DFT results

Formula, Symmetry, observed, Theory, Result
TlBS2, "R-3c, rhombohedral", -, r2SCAN+rVV10, mass per unit volume 4.84 g/cm3; ΔE vs. competing phases 25 meV per atom; cohesive energy Ec 4.23 eV atom⁻¹
CsSmO2, "P6_3/mmc, hexagonal", -, r²SCAN, mass per unit volume 6.70 g/cm3; ΔE vs. competing phases -58 meV per atom
Ca4S3, "Pm-3m, cubic", -, rev-vdW-DF2, mass per unit volume 2.37 g/cm3; ΔE vs. competing phases 70 meV per atom; Fermi-level density of states 0.08 per eV per atom
W2O4(PO4), "P2_12_12_1, orthorhombic", -, r²SCAN, mass per unit volume 5.71 g/cm3; ΔE vs. competing phases -3 meV per atom; cohesive energy Ec 6.17 eV atom⁻¹; Fermi-level density of states 0.22 per eV per atom
GeV2O6, "P4_2/mnm, tetragonal", -, r2SCAN+U, mass per unit volume 5.18 g/cm3; ΔE vs. competing phases 2 meV per atom
BaSrCu4V4O16, I-42d, -, r2SCAN+U, mass per unit volume 4.75 g/cm3; ΔE vs. competing phases 7 meV per atom
Cd3SeS2, "Fdd2, orthorhombic", -, r2SCAN+rVV10, mass per unit volume 5.09 g/cm3; ΔE vs. competing phases 5 meV per atom; cohesive energy Ec 2.90 eV atom⁻¹
Ti5CoSb2, "I4/mcm, tetragonal", -, r²SCAN, mass per unit volume 6.50 g/cm3; ΔE vs. competing phases 40 meV per atom; cohesive energy Ec 4.63 eV atom⁻¹; Fermi-level density of states 0.94 per eV per atom
La4RhO7, "C2/m, monoclinic", -, r²SCAN, mass per unit volume 6.89 g/cm3; ΔE vs. competing phases 31 meV per atom; cohesive energy Ec 6.61 eV atom⁻¹
RhSbAs, "P2_1/c, monoclinic", "density = 8.55 g/cm³ (arsenopyrite, 298 K)", r2SCAN+rVV10, mass per unit volume 8.50 g/cm3; ΔE vs. competing phases -25 meV per atom; cohesive energy Ec 4.46 eV atom⁻¹
Y5GaSn2, "I4/mcm, tetragonal", -, r²SCAN, mass per unit volume 5.69 g/cm3; ΔE vs. competing phases 11 meV per atom; cohesive energy Ec 4.52 eV atom⁻¹; Fermi-level density of states 0.60 per eV per atom
Sc6Ni2Si, "P-62m, hexagonal", -, r²SCAN, mass per unit volume 3.96 g/cm3; ΔE vs. competing phases 107 meV per atom; cohesive energy Ec 4.60 eV atom⁻¹; Fermi-level density of states 0.90 per eV per atom
B20 CoSi, P213, density = 6.56 g/cm³ (300 K), r²SCAN, mass per unit volume 6.86 g/cm3; ΔE vs. competing phases -104 meV per atom; cohesive energy Ec 5.18 eV atom⁻¹; Fermi-level density of states 0.14 per eV per atom
La2PdCu3, "Fmmm, orthorhombic", -, r²SCAN, mass per unit volume 7.54 g/cm3; ΔE vs. competing phases 9 meV per atom; cohesive energy Ec 4.32 eV atom⁻¹; Fermi-level density of states 0.74 per eV per atom
Ni3InGa2, "P6/mmm, hexagonal", -, r²SCAN, mass per unit volume 8.06 g/cm3; ΔE vs. competing phases -1 meV per atom; cohesive energy Ec 4.02 eV atom⁻¹; Fermi-level density of states 0.45 per eV per atom
Sc4P3S, "Cmmm, orthorhombic", -, r²SCAN, mass per unit volume 3.42 g/cm3; ΔE vs. competing phases 2 meV per atom; cohesive energy Ec 5.50 eV atom⁻¹; Fermi-level density of states 0.21 per eV per atom